formula, symmetry, case, functional, remark, result, experimental value
La₃Ga₄, "Immm, no. 71", -, r2SCAN, -, density of states within about 0.4 eV of the Fermi level 0.719 states/eV per atom; shear modulus (Hill average) 34.63 GPa; Young's modulus (Hill average) 86.21 GPa; Poisson's ratio (Hill average) 0.245; longitudinal speed of sound in a polycrystal 4.045 km/s; transverse speed of sound in a polycrystal 2.351 km/s, -
Nb2Co3Sn, P63/mmc, "(10-10) surface, 12.9 Å film", MACE-MPA-0 (machine-learned potential), -, surface energy 2.2 J/m², -
Mg5LaAg4, P4/mmm, "(110) surface, 9.3 Å film", PBEsol, -, work function 3.8 eV, -
ZrAgAl, "P6₃/mmc, no. 194", -, EAM (force field), doubtful: it relaxed to a cell whose proportions differ from the given one's by over 8%, lowest optical phonon at the zone centre (negative if imaginary) 25.81 cm⁻¹, -
aluminum nitride (AlN), "P4₂/mnm, no. 136", "(1 1 0) surface plane, slab thickness = 16.8 Å", r2SCAN, -, electron affinity 3.0 eV, "AlN (wurtzite, P63mc): electron affinity = 1.9 eV (298 K)"
Mg₃Ir₂PtIn₃, "P-62m, no. 189", -, HSE06, -, calculated band gap 0.0 eV, -
Ga5PAs2Sb2, Cm, -, PBEsol, -, volume 24 Å³ per atom, -
MgZr₄Zn, "P4/mmm, no. 123", -, r2SCAN, doubtful: it relaxed to a cell whose proportions differ from the given one's by over 8%, density of states within about 0.4 eV of the Fermi level 0.842 states/eV per atom, -
RhNi₂Al₃, "P4/mmm, no. 123", -, MACE-MPA-0 (machine-learned potential), -, energy of formation -0.8 eV per atom, -
PtNi₂, -, "thin film exposing the (010) face, approx. thickness 11 Å, Fe instead of the outermost Ni", HSE06, -, density of states within about 0.2 eV of the Fermi level 0.423 states/eV per atom; spin polarisation near the Fermi level -41.16 %; largest spin moment on one atom 3.565 μB, -
WAl₄, "Cm, no. 8", "Zn_Al defect (site 4 of 7), 1 out of 24", BEEF-vdW, -, density of states within about 0.4 eV of the Fermi level 0.367 states/eV per atom, -
W₆IrCo, "Pm-3, no. 200", "neutral v_Co defect, supercell size: 32 atoms", PBEsol, -, density of states within about 0.4 eV of the Fermi level 1.053 states/eV per atom; net spin moment of the cell 0.000 μB; largest spin moment on one atom 0.000 μB, -
Pb₂CdSn₃S₆, "P-1, no. 2", "neutral Snᵢ defect, 36-atom supercell, referenced to the pure elements", PBEsol, -, defect formation energy 2.5 eV, -
TiCu₂Al₄, "R3m, no. 160", -, PET-OMAD-S (machine-learned potential), -, shear modulus (Hill average) 41.22 GPa; Young's modulus (Hill average) 108.7 GPa; elastic constant C11 147.1 GPa; elastic constant C12 69.79 GPa; elastic constant C13 69.14 GPa; elastic constant C33 193.7 GPa, -
BaSr₃S₄(1 1 0), "P4/mmm, no. 123", slab thickness = 12.2 Å, PBEsol+D3(BJ), -, electron affinity 1.7 eV, -
Ba₂SrCa, "F-43m, no. 216", -, PBEsol, -, lowest optical phonon at the zone centre (negative if imaginary) 66.40 cm⁻¹, -